DFT results

r2SCAN+rVV10 run on KRhTe (space group P4/nmm, #129) finished: density = 5.67 g/cm³, energy above competing phases = 251 meV/atom, cohesive energy = 3.57 eV/atom, states at Fermi level = 0.69 per eV per atom
DFT-r2SCAN run on BaPbS₂ (space group P2₁/c, #14) finished: magnetic moment = 0.0 μB/atom
DFT-r2SCAN run on Ti3Rh2Au2 (space group I4/mmm) (remark: the magnetic order is undecided) finished: largest atomic moment = 0.64 μB, magnetisation = 0.16 T, size of the spin polarisation at Fermi level = 13 %, lead of parallel spins over the best other order = 1 meV per magnetic atom
DFT-HSE06 run on Be₄PaN₄ (space group I4₁/amd, #141) finished: theoretical band gap = 0.6 eV
r2SCAN+rVV10 run on La₃RhC₄ (space group Immm, #71) finished: density = 7.30 g/cm³, energy above competing phases = 173 meV/atom, cohesive energy = 6.44 eV/atom, states at Fermi level = 0.48 per eV per atom
DFT-r2SCAN run on K₂MgAu₉ (space group Pmna, #53) finished: formation energy = -0.3 eV/atom
DFT-r2SCAN run on WSi (space group P4/nmm, #129) finished: density = 12.58 g/cm³, energy above competing phases = 6 meV/atom, cohesive energy = 6.55 eV/atom, states at Fermi level = 0.19 per eV per atom
DFT-r2SCAN run on Ac₄FeAl₃O₁₂ (space group Im3̄m, #229) finished: magnetic moment = 0.0 μB/atom
DFT-r2SCAN run on LiCoGe2 (space group Fm-3m), dilute As solute finished: heat of solution of As = 0.03 eV, heat of solution of As at saturation = 1.60 eV, change of volume by one atom of As = 2.7 Å³, excess of the heat at saturation over that from the element = 1.57 eV
r2SCAN+rVV10 run on BeReON₂H (space group Pm, #6) finished: bulk modulus = 187 GPa
DFT-PBEsol run on Ti₁₆Ru₁₅Sb (space group Fm3̄m, #225) finished: shear modulus = 106 GPa, Young's modulus = 274 GPa
DFT-HSE06 run on LiMn11Ge11O32(CO4) (space group P1) (remark: the magnetic order is undecided) finished: magnetic moment = 0.1 μB/atom